Calculated properties

Mg2CdB30C6N24 [P-3] | HSE06 | theoretical energy band gap: 1.8 eV
Y2AsO2 [P4_2/mnm, No. 136] | r2SCAN | theoretical energy band gap: 0.0 eV
BaSrC3 [C2/m, No. 12] | HSE06 | theoretical energy band gap: 0.9 eV
La31SnO32Se8S16 [Pmm2, No. 25] | HSE06 | theoretical energy band gap: 1.6 eV
SrHf2ZrN4 [R-3m, No. 166] | r2SCAN | theoretical energy band gap: 0.0 eV
Ba2Ni2Sn3Sb [Pmma] | r2SCAN | theoretical energy band gap: 0.0 eV
Ni8HgCdZn5Al2 [I4mm, No. 107] | r2SCAN | theoretical energy band gap: 0.0 eV
NaCu2ScSi2Se6 [C2, No. 5] | HSE06 | theoretical energy band gap: 2.6 eV